r2SCAN predicts that a (010) slab of Ag3F8 in P2_1/c, #14 has a surface formation energy of 0.20 J m-2. r2SCAN gives a (11-20) slab of BaSO4 (barium sulfate) in P6_222, #180 a surface formation energy of 0.35 J m-2. r2SCAN+D4 gives a (01-15) slab of GaSbPo2 in R-3m, #166 a surface formation energy of 0.36 J m-2. r2SCAN+U+rVV10 gives a (121) slab of CdMnGeO4 in Pnma, #62 a surface formation energy of 1.21 J m-2.